Computed values

According to rVV10, In1 Sb1 Se1 Te2 (C2/m) (+3% uniaxial strain along [010]) has a volume of 32 Å³/atom.